Cd$_{3}$SeTe$_{2}$(1 0 0) slab (space group I$\bar{4}$m2, #119), 9.0 Å thick film; PBEsol; average nearest-neighbor distance ⟨d$_{NN}$⟩ 2.681 Å; extent of the slab's atomic coordinates along the surface normal 7.291 Å; shortest interatomic distance 2.580 Å
Au$_{5}$Ag(1 1 0) slab (space group C2/m, #12), 10.9 Å thick film; PBEsol; average nearest-neighbor distance ⟨d$_{NN}$⟩ 2.784 Å; extent of the slab's atomic coordinates along the surface normal 9.668 Å; shortest interatomic distance 2.734 Å
Sc$_{3}$Al(1 1 1) slab (space group Pm$\bar{3}$m, #221), 12.6 Å thick film; PBEsol; average nearest-neighbor distance ⟨d$_{NN}$⟩ 3.029 Å; extent of the slab's atomic coordinates along the surface normal 10.15 Å; shortest interatomic distance 2.981 Å
γ-GaSe (space group R3m), sheet, 1 layer; r²SCAN+D3(BJ); average nearest-neighbor distance ⟨d$_{NN}$⟩ 2.446 Å; thickness d from the bottommost to the topmost atom 4.760 Å; cell length a 3.751 Å
SiAl2 (space group P-3m1), (10-10) surface, 17.2 Å film; PBE; average nearest-neighbor distance ⟨d$_{NN}$⟩ 2.710 Å; extent of the slab's atomic coordinates along the surface normal 16.31 Å; shortest interatomic distance 2.665 Å
CoSi2 (space group P4/mmm), (110) surface, 9.5 Å film; PBEsol; average nearest-neighbor distance ⟨d$_{NN}$⟩ 2.268 Å; extent of the slab's atomic coordinates along the surface normal 7.840 Å; shortest interatomic distance 2.205 Å
Cd$_{2}$PI(11$\bar{2}$0) slab (space group R3m, #160), 8.7 Å thick film; PBEsol; average nearest-neighbor distance ⟨d$_{NN}$⟩ 2.560 Å; extent of the slab's atomic coordinates along the surface normal 7.289 Å; shortest interatomic distance 2.423 Å
CdHg$_{2}$Zn$_{2}$Te$_{5}$(0 1 0) slab (space group Imm2, #44), 4.5 Å thick film; r2SCAN; average nearest-neighbor distance ⟨d$_{NN}$⟩ 2.666 Å; extent of the slab's atomic coordinates along the surface normal 3.017 Å; shortest interatomic distance 2.565 Å
B27 titanium monosilicide(1 0 0) slab, 6.5 Å thick film; PBE; average nearest-neighbor distance ⟨d$_{NN}$⟩ 2.451 Å; extent of the slab's atomic coordinates along the surface normal 4.857 Å; shortest interatomic distance 2.385 Å
TiCu, thin film exposing the (11$\bar{2}$0) face, ≈8 Å thick, Ti → W substitution at the outermost Ti sites; PBE; average nearest-neighbor distance ⟨d$_{NN}$⟩ 2.473 Å; thickness d from the bottommost to the topmost atom 6.499 Å; nearest-neighbour distance from a substitution site to the rest of the slab 2.457 Å
HfNbC$_{2}$(10$\bar{1}$0) slab (space group R$\bar{3}$m, #166), 4.6 Å thick film; PBEsol; average nearest-neighbor distance ⟨d$_{NN}$⟩ 2.078 Å; extent of the slab's atomic coordinates along the surface normal 3.495 Å; shortest interatomic distance 1.988 Å
dhcp lanthanum(0001) slab (space group P6$_{3}$/mmc, #194), 15.2 Å thick film; PBE; average nearest-neighbor distance ⟨d$_{NN}$⟩ 3.651 Å; extent of the slab's atomic coordinates along the surface normal 11.88 Å; shortest interatomic distance 3.629 Å
Ni3Sn (space group P63/mmc), (0001) surface, 10.6 Å film; PBE; average nearest-neighbor distance ⟨d$_{NN}$⟩ 2.553 Å; extent of the slab's atomic coordinates along the surface normal 8.859 Å; shortest interatomic distance 2.516 Å
FeTeS(0 1 0) slab (space group Pmn2$_{1}$, #31), 14.6 Å thick film; PBE (remark: doubtful); average nearest-neighbor distance ⟨d$_{NN}$⟩ 2.300 Å; extent of the slab's atomic coordinates along the surface normal 15.71 Å; shortest interatomic distance 2.124 Å
Ta$_{5}$NbC$_{3}$N$_{3}$(0 1 0) slab (space group Amm2, #38), 9.1 Å thick film; r2SCAN; average nearest-neighbor distance ⟨d$_{NN}$⟩ 2.052 Å; extent of the slab's atomic coordinates along the surface normal 8.084 Å; shortest interatomic distance 1.951 Å
hexagonal sodium phosphide(0001) slab, 17.7 Å thick film; PBE; average nearest-neighbor distance ⟨d$_{NN}$⟩ 2.899 Å; extent of the slab's atomic coordinates along the surface normal 16.11 Å; shortest interatomic distance 2.869 Å
TiSe (titanium monoselenide) (space group Pnma, #62), (0 0 1) surface plane, 9.4 Å thick film; PBE; average nearest-neighbor distance ⟨d$_{NN}$⟩ 2.538 Å; extent of the slab's atomic coordinates along the surface normal 8.621 Å; shortest interatomic distance 2.498 Å
GaP (gallium(III) phosphide), (1 1 0) surface plane, 9.6 Å thick film; PBEsol; average nearest-neighbor distance ⟨d$_{NN}$⟩ 2.336 Å; extent of the slab's atomic coordinates along the surface normal 8.098 Å; shortest interatomic distance 2.317 Å
ZnGeBr$_{6}$ (space group R3, #146), ultrathin sheet, thickness of 3 layers; PBE+D3(BJ); average nearest-neighbor distance ⟨d$_{NN}$⟩ 2.525 Å; thickness d from the bottommost to the topmost atom 15.29 Å; average interlayer spacing 6.172 Å
W$_{2}$S$_{3}$Te (space group Pmn2$_{1}$, #31), ultrathin sheet, thickness of 2 layers; PBE+D3(BJ); average nearest-neighbor distance ⟨d$_{NN}$⟩ 2.459 Å; thickness d from the bottommost to the topmost atom 9.960 Å; average interlayer spacing 6.433 Å
MoReS$_{2}$Te$_{2}$(1 1 0) slab (space group Imm2, #44), 10.0 Å thick film; PBEsol; average nearest-neighbor distance ⟨d$_{NN}$⟩ 2.449 Å; extent of the slab's atomic coordinates along the surface normal 9.160 Å; shortest interatomic distance 2.273 Å
Li$_{3}$Sb (lithium antimonide) (space group Pm$\bar{3}$m, #221), (1 1 1) surface plane, 9.5 Å thick film; LDA; average nearest-neighbor distance ⟨d$_{NN}$⟩ 2.847 Å; extent of the slab's atomic coordinates along the surface normal 7.035 Å; shortest interatomic distance 2.823 Å
rock-salt lead(II) selenide(1 1 0) slab, 10.8 Å thick film; PBEsol; average nearest-neighbor distance ⟨d$_{NN}$⟩ 2.941 Å; extent of the slab's atomic coordinates along the surface normal 8.459 Å; shortest interatomic distance 2.903 Å
VRuN(1 0 0) slab (space group I$\bar{4}$m2, #119), 6.1 Å thick film; PBE; average nearest-neighbor distance ⟨d$_{NN}$⟩ 2.024 Å; extent of the slab's atomic coordinates along the surface normal 4.325 Å; shortest interatomic distance 1.892 Å
rhombohedral Sb (space group R-3m), (11-20) surface, 17.5 Å film; PBE; average nearest-neighbor distance ⟨d$_{NN}$⟩ 2.875 Å; extent of the slab's atomic coordinates along the surface normal 14.93 Å; shortest interatomic distance 2.832 Å
zabuyelite (Li2CO3) (space group C2/c), (001) surface, 8.7 Å film; PBE; average nearest-neighbor distance ⟨d$_{NN}$⟩ 1.495 Å; extent of the slab's atomic coordinates along the surface normal 6.218 Å; shortest interatomic distance 1.288 Å
CdHgSSe (space group R3m), (11-20) surface, 6.5 Å film; PBE; average nearest-neighbor distance ⟨d$_{NN}$⟩ 2.556 Å; extent of the slab's atomic coordinates along the surface normal 4.726 Å; shortest interatomic distance 2.503 Å
InGaNAs (space group P3m1), (11-20) surface, 7.5 Å film; PBEsol; average nearest-neighbor distance ⟨d$_{NN}$⟩ 2.072 Å; extent of the slab's atomic coordinates along the surface normal 6.782 Å; shortest interatomic distance 1.838 Å
AlSb (space group F-43m), (110) surface, 19.6 Å film; PBEsol; average nearest-neighbor distance ⟨d$_{NN}$⟩ 2.662 Å; extent of the slab's atomic coordinates along the surface normal 17.99 Å; shortest interatomic distance 2.641 Å
SrCa$_{3}$O$_{4}$(11$\bar{2}$0) slab (space group R$\bar{3}$m, #166), 5.2 Å thick film; PBEsol; average nearest-neighbor distance ⟨d$_{NN}$⟩ 2.336 Å; extent of the slab's atomic coordinates along the surface normal 3.536 Å; shortest interatomic distance 2.313 Å
face-centered cubic cobalt(1 1 1) slab, 8.1 Å thick film; PBE; average nearest-neighbor distance ⟨d$_{NN}$⟩ 2.426 Å; extent of the slab's atomic coordinates along the surface normal 5.997 Å; shortest interatomic distance 2.426 Å
PtNiSi2 (space group P4mm), (110) surface, 4.6 Å film; r2SCAN; average nearest-neighbor distance ⟨d$_{NN}$⟩ 2.330 Å; extent of the slab's atomic coordinates along the surface normal 2.607 Å; shortest interatomic distance 2.273 Å